Computed values

According to LDA against the same mixture relaxed again, Y3Se3S [I4132] (compare: mixture) has a ΔE_LDA vs. competing-phase mixture of 26 meV per atom.
At the LDA against the same mixture relaxed again level, In2Mg2Se5 [P-3m1] (compare: mixture) shows a ΔE_LDA vs. competing-phase mixture of -3 meV per atom.
According to LDA against the same mixture relaxed again, AlHf2N MAX phase (compare: mixture) has a ΔE_LDA vs. competing-phase mixture of 4 meV per atom.